DFT results

[r2SCAN with HSE06 band edges] Mg₄Sb₂O₉ in P3̄c1, point defect Oᵢ: transition level above valence band (+2/+1) = 0.64 eV, transition level below conduction band (+2/+1) = 4.18 eV, transition level above valence band (+1/0) = 1.03 eV, transition level below conduction band (+1/0) = 3.79 eV, transition level above valence band (0/-2) = 3.69 eV, transition level below conduction band (0/-2) = 1.14 eV